r2SCAN+rVV10 shifted to the HSE06 gap predicts that ScAg4Y3S8 (R-3m) has a refractive index n (λ → ∞) of 2.59, an ε∞ of 6.72, an index of refraction at 589 nm of 2.77, a birefringence Δn at long wavelengths of 0.094, a Δn at 589 nm of 0.133 and an absorption threshold for vertical transitions at α = 1 μm⁻¹ of 3.02 eV.